DFT results

| compound | space group | system | theory | remark | result |
|---|---|---|---|---|---|
| Ge<sub>2</sub>N<sub>4</sub>Zr | No. 9 | In incorporated on the Zr sublattice, with 25% indium | r2SCAN meta-GGA | - | calculated energy gap between occupied and unoccupied states 0.648 eV |
| sulphotsumoite (Bi<sub>3</sub>STe<sub>2</sub>) | - | Nb incorporated on the Bi sublattice (next to 3 S), sublattice concentration 1/18 | HSE06 hybrid DFT | - | calculated energy gap between occupied and unoccupied states 0.117 eV; net spin magnetisation per cell 2 Bohr magnetons; maximum local spin moment 1.014 Bohr magnetons |
| Pb<sub>3</sub>Se<sub>3</sub>SnTe | No. 38 | - | MS-B86bl | - | calculated energy gap between occupied and unoccupied states 0.057 eV |
| Bi<sub>2</sub>HfMgNi<sub>2</sub> | No. 43 | neutral Hf vacancy, calculated in a cell of 24 atoms | r2SCAN+rVV10 | - | calculated energy gap between occupied and unoccupied states 0.000 eV |
| Br<sub>6</sub>LaNaSr | No. 143 | neutral Br interstitial, calculated in a cell of 27 atoms | GAM | - | calculated energy gap between occupied and unoccupied states 0.609 eV |
| AsNb<sub>4</sub>P<sub>3</sub> | No. 7 | neutral As antisite on the P site (site 1 of 3), calculated in a cell of 32 atoms | HSEsol+SOC | doubtful | calculated energy gap between occupied and unoccupied states 0.245 eV |
| InGa3P2As2 | R3m | neutral As interstitial, 48-atom cell | HSE06 hybrid DFT | - | calculated energy gap between occupied and unoccupied states 0.000 eV |
| K2NiF4-type O<sub>4</sub>Sr<sub>2</sub>Ti | - | Co incorporated on the Ti sublattice, sublattice concentration 1/5 | HSE06 hybrid DFT | - | calculated energy gap between occupied and unoccupied states 2.317 eV; net spin magnetisation per cell 1 Bohr magnetons; maximum local spin moment 1.017 Bohr magnetons |
| Ag<sub>2</sub>In<sub>2</sub>SSe<sub>3</sub> | No. 5 | Sb incorporated on the S sublattice, sublattice concentration 1/4 | r2SCAN meta-GGA | - | calculated energy gap between occupied and unoccupied states 0.000 eV |
| AlB<sub>4</sub>InN<sub>6</sub> | No. 156 | Ge incorporated on the B sublattice (site 1 of 4), with 8.33% germanium | DFT (PBEsol) | - | calculated energy gap between occupied and unoccupied states 0.000 eV |
| PSbSnZn | No. 24 | In incorporated on the Sn sublattice, sublattice concentration 1/8 | r2SCAN+rVV10 | - | calculated energy gap between occupied and unoccupied states 0.000 eV |
| Na<sub>4</sub>NpO<sub>5</sub> | No. 87 | - | HSE06 hybrid DFT | - | calculated energy gap between occupied and unoccupied states 4.010 eV; maximum local spin moment 0.993 Bohr magnetons |
| AsF<sub>6</sub>H<sub>2</sub>LiO | No. 74 | neutral F vacancy (site 1 of 2), calculated in a cell of 44 atoms | HSE06 hybrid DFT | - | calculated energy gap between occupied and unoccupied states 2.642 eV; net spin magnetisation per cell 1 Bohr magnetons |
| BaBiHgRb | No. 216 | neutral Hg antisite on the Ba site, calculated in a cell of 32 atoms | HSE06 hybrid DFT | - | calculated energy gap between occupied and unoccupied states 0.558 eV |
| fergusonite NbO<sub>4</sub>Y | - | C incorporated on the O sublattice (4-fold site), sublattice concentration 1/16 | WC | - | calculated energy gap between occupied and unoccupied states 0.846 eV |
| Ge<sub>2</sub>Si | No. 4 | neutral Ge vacancy (site 4 of 4), calculated in a cell of 24 atoms | HSE06 hybrid DFT | - | calculated energy gap between occupied and unoccupied states 0.000 eV |